First-principles data

Formula	Symmetry	Functional	Average volume per atom [A^3/atom]
K2TaSbO6	Imma	DFT (r2SCAN)	14.6